Computed values

crystal; symmetry; theory; direct absorption edge (α = 1 μm⁻¹) [eV]; computed excess of the optical onset over the energy gap [eV]; direct absorption edge (α = 10 μm⁻¹) [eV]; linear absorption coefficient (direct transitions, 589 nm) [per μm]; limiting efficiency of a 0.5-micrometre-thick solar cell based on the direct absorption spectrum [%]
ordered Ba0.5Ca0.5S; R-3m; r2SCAN+rVV10 shifted to the HSE06 gap; 3.52; 0.49; 3.70; 0.00; 1.0
SrBiO(BO3); C2/m; r2SCAN shifted to the HSE06 gap; 4.46; 0.47; 4.80; 0.00; 0.0
AgP4N7; Pmn2_1; r2SCAN shifted to the HSE06 gap; 5.02; 0.32; 5.38; 0.00; 0.0
Cu3(AsO4)2; P-1; r2SCAN shifted to the HSE06 gap; 4.00; 0.04; 4.07; 0.00; 0.0
InCr2F6; C2; r2SCAN+U shifted to the HSE06 gap; 3.19; 0.02; 4.92; 0.00; 1.8
Ca2InSbO6; P2_1/c; r2SCAN shifted to the HSE06 gap; 4.40; 0.30; 4.87; 0.00; 0.0
Cs3CaGe2Cl9; P-3m1; r2SCAN+rVV10 shifted to the HSE06 gap; 3.39; 0.07; 3.67; 0.00; 1.8
C13H28N2O13; P1; r2SCAN+rVV10 shifted to the HSE06 gap; 7.35; 0.38; 7.53; 0.00; 0.0
C12H15FN2O4; C2; r2SCAN+rVV10 shifted to the HSE06 gap; 4.42; 0.00; 4.43; 0.00; 0.0
C10H24GaN3; P-1; r2SCAN+rVV10 shifted to the HSE06 gap; 5.85; 0.30; 6.88; 0.00; 0.0
C9H12BNO4; P2_1; r2SCAN+rVV10 shifted to the HSE06 gap; 4.83; 0.08; 4.99; 0.00; 0.0
C18H30Cl2O2P2PtS2; P-1; r2SCAN+rVV10 shifted to the HSE06 gap; 3.90; 0.08; 3.91; 0.00; 0.1
C26H16F8P2; P-1; r2SCAN+rVV10 shifted to the HSE06 gap; 4.14; 0.09; 4.32; 0.00; 0.0
Tl3Ca2Cl7; Cmmm; r2SCAN+rVV10 shifted to the HSE06 gap; 4.44; 0.17; 5.11; 0.00; 0.0
La2MgPdO6; P21/c; r2SCAN shifted to the HSE06 gap; 3.63; 0.20; 3.90; 0.00; 0.9
ordered BeSe0.5S0.5; I-42d; r2SCAN shifted to the HSE06 gap; 5.13; 1.44; 6.14; 0.00; 0.0